DFT results

- C₁₀H₈CoN₈O₂ (space group P1̄): r2SCAN+rVV10 net magnetic moment 0.00 μB/atom